| Crystal | Space group | Case | Theory | Remark | Distance from the Ni atom to its nearest neighbour, Si (charge +1) [Å] | Displacement of the Ni atom from the lattice site (charge +1) [Å] |
|---|---|---|---|---|---|---|
| ordered Ge<sub>0.25</sub>Si<sub>0.75</sub> | No. 115 | Ni<sub>Ge</sub> defect, ordered phase of the alloy | DD-RSH-CAM | this charge state isn't settled | 2.42 | 0.13 |